Simulation summary

According to HSE06 + one-dimensional multiphonon theory, Hg substituting for Ga in wurtzite gallium nitride (space group #186) (overall spin moment 2 μB when the defect charge is +1, 1 μB when it is 0) (remark: near or past the s-wave limit, so it only shows fast capture; such values missed their lab check badly, and real capture can be far faster) has a direct multiphonon-emission cross section for valence-band hole capture at 300 K, q = 0 of 2.9e-14 cm², a direct multiphonon-emission cross section for valence-band hole capture at 150 K, q = 0 of 4.7e-14 cm², a direct multiphonon-emission cross section for valence-band hole capture at 450 K, q = 0 of 2.1e-14 cm², a hole trapping coefficient at 300 K via direct multiphonon emission, trap charge state 0 prior to capture of 2.9e-07 cm³/s and an activation energy of the hole capture cross section near 300 K for charge state 0 of -0.02 eV.

At the HISS + one-dimensional multiphonon theory with HSE06 coupling level, the F-vacancy pair (F_O–V_O) in monoclinic hafnium oxide (at O sites with 4 Hf neighbors (average 2.20 Å) and 3 Hf neighbors (average 2.08 Å), spin moment 0 μB in the -1 charge state and 1 μB in the -2 charge state) (remark: a lower electronic state was found; such values missed their lab check badly, and real capture can be far faster) shows a direct NMP electron capture cross section, 300 K, charge state -1 of 1.4e-17 cm².

At the r2SCAN + one-dimensional multiphonon theory with HSE06 coupling level, Be substituting for Si in 4H-silicon carbide (space group #186) (at the h site of Si, total magnetic moment 2 μ_B for q = 0 and 1 μ_B for q = -1) (remark: the spin is unsure; from an extrapolated curve; near or past the s-wave limit, so it only shows fast capture; such values missed their lab check badly, and real capture can be far faster) shows a direct multiphonon-emission cross section for valence-band hole capture at 300 K, q = -1 of 1e-12 cm².

According to DD-r2SCAN + one-dimensional multiphonon theory with HSE06 coupling, Se substituting for O in low quartz (silica) (total magnetic moment 2 μB for q = +2 and 1 μB for q = +1, metastable configuration at q = +2) (remark: the carrier changes its orbital on the way; one vibration describes it poorly; the repulsion is overstated; such values missed their lab check badly, and real capture can be far faster) has a direct multiphonon-emission cross section for valence-band hole capture at 300 K, q = +1 of 2.9e-24 cm².

At the HSE06 + one-dimensional multiphonon theory level, the N-vacancy pair (N_O–V_O) in IGZO (space group #10) (cation-ordered cell, pair of O sites: 2 Ga + 2 Zn neighbours, average bond length 1.99 Å, and 2 Ga + 2 Zn neighbours, average bond length 2.03 Å, M = 1 μB at charge 0, M = 0 μB at charge -1) (remark: one charge is never the lowest (negative U); from an extrapolated curve; other routes probably dominate; such values missed their lab check badly, and real capture can be far faster) shows a direct multiphonon-emission cross section for valence-band hole capture at 300 K, q = -1 of 1e-22 cm², a direct multiphonon-emission cross section for valence-band hole capture at 150 K, q = -1 of 3.3e-24 cm², a direct multiphonon-emission cross section for valence-band hole capture at 450 K, q = -1 of 2.3e-21 cm², a hole trapping coefficient at 300 K via direct multiphonon emission, trap charge state -1 prior to capture of 8.2e-16 cm³/s and an activation energy of the hole capture cross section near 300 K for charge state -1 of 0.18 eV.